Simulation summary

We ran r²SCAN+rVV10 on wurtzite AlN doped with In (25% of all cation sites), with the dopants filling adjacent c-planes in sequence (stress: 0, cell: Al$_{36}$In$_{12}$N$_{48}$, polarization switching: homogeneous, path: via layered hexagonal) and found that its volume per cation site (at the transition state) is 22.42 Å³, its c/a ratio (at the transition state) is 1.274 and its computed band gap (at the transition state) is 2.74 eV.

When the band of the Si-N stretch of NH2 bonded to Hf and Si (mixed with the motion of the slab's own bonds; one mode per cell) at the reacting site after the step N-H* + Hf(NEtMe)4 → N-Hf(NEtMe)3* + HNEtMe on low-cristobalite SiO$_2$(101) (NH$_2$ coverage: 4.9 nm⁻²) (slab model with a cell area of 1.6 nm²) is calculated with rev-vdW-DF2 (remark: such values missed their lab check in r2SCAN+rVV10; one of several forms of this termination; the product may have lower forms; less sure, as it couples to atoms that were held), the harmonic wavenumber is 766 cm-1.

When the reaction Rh(EtCp)(cod)* + O* → Rh(cod)* + cyclo[C(CH2CH3)(O)CHCHCHCH]* on Rh(111) (cod: 1,5-cyclooctadiene) is calculated with harmonic transition-state theory on optB88-vdW//rev-vdW-DF2 (remark: the same calculation in rev-vdW-DF2 missed its lab check on barriers; the path may rise further; only an estimate, as no saddle converged), the log10 of the forward rate constant in s⁻¹ (200 °C, per site at unit coverages) is 5.0, the log10 of the forward rate constant in s⁻¹ (300 °C, per site at unit coverages) is 6.3, the log10 of the forward rate constant in s⁻¹ (400 °C, per site at unit coverages) is 7.2 and the log10 of the backward rate constant in s⁻¹ (300 °C, per site at unit coverages) is -2.6.

When an N atom (in C6H17HfN2; bonded to 2 C and Hf, and to Hf of the surface) of the adsorbed product of the step O-Hf(NEtMe)3* → O-HfH(NEtMe)2* + MeN=CHMe (earlier: Hf(NEtMe)4 binds at O-H and loses NEtMe as HNEtMe) on hydroxylated m-HfO$_2$(-111) with terminal and bridging OH coverages of 2.3 and 2.3 nm⁻² (θ = 0.76 nm⁻²) is calculated with r²SCAN+rVV10 (remark: the product may have lower forms), the bond length N-C is 1.48 Å, the bond length N-Hf is 2.17 Å, the bond length N-Hf (to the surface) is 2.39 Å and the height above the adsorbate-free surface's top heavy atom is 0.6 Å.

We ran HSE06 on substitutional Li on the Zn site next to a Zn-site vacancy in zinc oxide (charge -2, spin 1/2, about C1 symmetry, nucleus: Zn with 4 O at 1.94 to 1.99 Å, 3.48 Å from the atom with the most spin) (remark: the isotropic part lacks core polarization) and found that its isotropic ⁶⁷Zn hyperfine coupling a is -0.99 MHz and its axial ⁶⁷Zn hyperfine coupling b (A∥ = a + 2b) is 0.09 MHz.

We ran HSE06 ΔSCF on r²SCAN+rVV10 geometries on a C atom (bonded to 3 H and Al; C-Al 1.97 Å) of intact adsorbed AlMe3 on amorphous InGaZnO4 with 6.9 OH per nm² (coverage 0.86 per nm²) (remark: not checked against measurements; one small patch, and a learned potential made the glass; the surface is metastable, as it has a lower form; at best metastable, as a reacted form is lower) and found that its core-level C 1s binding-energy shift (relative to C bonded to 3 H and Al in gaseous AlMe3) is -1.74 eV.

When substitutional Ti on the Zr site in monoclinic zirconia [P2$_1$/c] (charge +2, spin 1, about C1 symmetry, nucleus: Zr with 7 O at 2.02 to 2.33 Å, 2.33 Å from the atom with the most spin) is calculated with HSE06 (remark: a lower, rearranged state exists), the net spin on the atom (in its Voronoi cell) is -0.020 electrons, the net s spin on the atom (in its PAW sphere) is -0.004 electrons, the net p spin on the atom (in its PAW sphere) is -0.001 electrons and the net d spin on the atom (in its PAW sphere) is -0.015 electrons.

When cyclo[CH2CH2CHCHCH2CHCHCH] adsorbed on Al-terminated θ-CuAl2(001) is calculated with rev-vdW-DF2 (remark: this method missed its lab check), the formation energy (against CH4(g) and H2(g)) is 7.13 eV.

When the gas-phase reaction SbH2(OMe) → SbH + MeOH is calculated with transition-state theory on ωB97M(2)//PBE0-D3(BJ) (remark: not checked against measurements; the products need a change of spin), the log10 of the high-pressure rate constant in s⁻¹ (200 °C) is -8.4, the log10 of the high-pressure rate constant in s⁻¹ (300 °C) is -4.6 and the log10 of the high-pressure rate constant in s⁻¹ (400 °C) is -1.9.

We ran r²SCAN+rVV10 on one Kr atom in carbon-bridged OSG (SiCOH) with bridging CH$_2$:O = 1:3 (model Si$_{32}$C$_{16}$O$_{48}$H$_{32}$) (saddle point at one cell's bottleneck, ring of 12 Si + 3 C + 9 O, center 1.58 Å from the closest atom of the pristine glass, closest contact d(Kr–H) = 2.45 Å) (remark: the glass is a bond-switching model) and found that its harmonic wavenumber of the guest with the glass held still (highest mode) is 130 cm-1 and its harmonic wavenumber of the guest with the glass held still (2nd highest mode) is 70 cm-1.

When the reaction Al (second layer) + Ge (top layer) → Al (top layer) + Ge (second layer) (direct exchange between the top two layers; the two bonded atoms swap places directly, with no adatom or vacancy to help) on clean Si(001)-(2×1) with a top layer of Ge (2.36 nm² simulation cell) is calculated with RPBE//r²SCAN+rVV10 (remark: not checked against measurements), the reaction energy is -0.58 eV and the reaction energy (to the product, at the best site found) is -0.33 eV.

When the gas-phase dissociative electron attachment e⁻ + GaH2Ph → GaHPh⁻ + H is calculated with B2GP-PLYP-D3(BJ)//ωB97X-D3(BJ) (remark: not checked against measurements), the thermochemical threshold energy at 0 K is 2.11 eV.

We ran ωB97M-V/SMD//B3LYP-D4 with 12 explicit outer waters plus a DLPNO-CCSD(T) correction found without them on the acid dissociation [GaF(H$_2$O)$_5$]²⁺ ⇌ [GaF(OH)(H$_2$O)$_4$]⁺ + H⁺ in water (remark: the same calculation in ωB97M-V/SMD missed its lab check; the method's mean absolute error on like measurements is 1.9 log units) and found that its pKa at 25 °C is 3.8.

We ran rev-vdW-DF2 on a single Br_Si defect 1.4 Å beneath the Si-terminated NiSi$_2$(111) surface (optimized geometry has Br off its nominal site) (remark: metastable, as the impurity lies over 1 eV lower away from the site) and found that its height of Br above the clean surface's top atoms is 0.17 Å, its displacement of Br from the lattice site is 1.61 Å, its distance from Br to the nearest Ni is 2.41 Å, its distance from Br to the nearest Si is 2.61 Å, its Bader charge of Br is -0.40 e and its largest displacement of a host atom is 0.59 Å.

We ran r2SCAN on P substituting for Co at the coincidence interface of Si-terminated CoSi2(111) with N-terminated WC-type TaN(0001) (substituting on the most open Co site, one solute atom per 0.86 nm², matched at 7:12 surface cells, rotated by 10.9°, TaN strained by -2.2% and -2.2%) (remark: not checked against measurements; an idealized interface, with no sites tried inside the TaN; a lower structure may exist; the clean interface may be only metastable) and found that its segregation energy from a substitutional site in bulk CoSi2 (negative if bound) is 0.14 eV.

When NMe3 adsorbed on bare Ir(111) (coverage 0.98 per nm², intact) is calculated with r²SCAN+rVV10, the deformation energy of the surface is 0.13 eV, the deformation energy of the adsorbate is 0.08 eV, the interaction energy of the deformed adsorbate and surface is -1.84 eV and the nonlocal dispersion term of the adsorption energy is -0.54 eV.

When an In atom (neighbours O at 2.05, 2.11, 2.12, 2.20, 2.23 and 2.27 Å; nearest metal Ga at 2.85 Å; 2.73 Å from the defect) at interstitial H (charge +1; as a hydroxyl; nearest metals In at 2.5 Å, In at 2.7 Å, In at 2.7 Å, In at 2.9 Å and In at 3.0 Å) in amorphous In-Ga oxide (In:Ga = 3:1) is calculated with LAK on r²SCAN geometries (remark: such values missed their lab check, which had only other elements; a learned potential made the glass; includes a lasting rearrangement of the glass), the quadrupole coupling C_Q of ¹¹⁵In is -241 MHz and the field-gradient asymmetry η is 0.69.

We ran PBEsol + Boltzmann transport on Si-terminated fluorite CoSi2(111) with one surface Si vacancy per cell (termination with the outermost layer 0.77 Å above the (Co) layer beneath it, 147 Å² surface supercell) (remark: the same calculation in r2SCAN missed its lab check on pure metals) and found that its diffuseness 1 - p of electron scattering (share of drift momentum lost, 0 if specular) is 0.728, its added resistivity times thickness per surface of a thick film is 13.53 μΩ cm nm, its diffuse-scattering cross-section per defect is 57.8 Å² and its rise in resistivity times thickness over the clean surface's, scaled to one defect per nm² is 10.75 μΩ cm nm.

When the aqueous cleavage of the Si-O bond of Si(OH)2(O⁻)-OSiH3 (a cluster model of SiO2 in an alkali) by HF2⁻ (3 further explicit waters, etchant at 1 mol/L, associative path) is calculated with r²SCAN-D4/SMD//B3LYP-D4 (remark: this method missed its lab check; continuum solvation is poor at so high a charge), the Gibbs energy of the reactant complex relative to the separated reactants (25 °C) is -44.2 kJ/mol, the Gibbs energy of the first transition state relative to the separated reactants (Si-F forms, 25 °C) is -3.3 kJ/mol, the Gibbs energy of the intermediate relative to the separated reactants (adduct, 25 °C) is -16.4 kJ/mol, the Gibbs energy of the second transition state relative to the separated reactants (Si-O breaks, 25 °C) is 13.5 kJ/mol and the Gibbs energy of the product complex relative to the separated reactants (25 °C) is -33.6 kJ/mol.

We ran harmonic transition-state theory on optB88-vdW//rev-vdW-DF2 on the reaction Si2H6* → SiH3SiH2* + H* on Mo(110) precovered with 2.9 (CH3)3CN per nm² (1.75 nm² cell) (remark: the same calculation in rev-vdW-DF2 missed its lab check on clean surfaces' barriers; the saddle is mainly another motion than the bond's breaking) and found that its log10 of the reaction probability per collision from the gas (300 °C, if the layer doesn't block it) is -2.5.

We ran PBEsol on (Zn, Zr)-codoped w-GaN with Zn on 16.7% and Zr on 16.7% of cation sites (zero external stress, random alloy modelled by one Ga$_{32}$Zn$_8$Zr$_8$N$_{48}$ SQS) (remark: the same calculation in r2SCAN+rVV10 missed its lab check) and found that its optical permittivity perpendicular to c is 6.71 and its optical permittivity along c is 6.91.

When SnO2 (P42/mnm) with P on 6.25% of the Sn sites (1.7×10²¹ cm⁻³) (periodic array of neutral dopants, at the undoped r2SCAN lattice, no spin-orbit coupling) is calculated with r2SCAN (remark: not checked against measurements), the band velocity relative to the undoped band's (corrected for the array's band folding, at the Fermi surface) is 1, the spectral weight kept by the unfolded band (at the Fermi surface) is 93 %, the share of the band on P (at the Fermi surface) is 3.5 % and the share of the band on the replaced atom before doping (at the Fermi surface) is 3.2 %.

We ran r2SCAN on single hydrogen atom at an oxygen vacancy site in amorphous In-Ga-Zn oxide, cation ratio In:Ga:Zn = 1:4:1 (0 charge state, H–Ga and H–Zn bond lengths 1.57 and 1.66 Å, shortest H···O distance 2.24 Å) (remark: a learned potential made the glass) and found that its Bader charge of H is -0.44 e.

When the reaction MoOCl4 → MoOCl3* + Cl* on clean copper (100) surface (at a gas pressure of 10 Pa, in a 1.01 nm² simulation cell) is calculated with transition-state theory on optB88-vdW//r²SCAN+rVV10 (remark: r2SCAN+rVV10 missed its lab check on sticking probabilities; a structure isn't fully relaxed; an upper limit; no saddle was found), the log10 of the net rate per site in s⁻¹, ignoring competing reactions (150 °C) is 4.2, the log10 of the net rate per site in s⁻¹, ignoring competing reactions (250 °C) is 4.2, the log10 of the net rate per site in s⁻¹, ignoring competing reactions (350 °C) is 4.1 and the log10 of the net rate per site in s⁻¹, ignoring competing reactions (450 °C) is 4.1.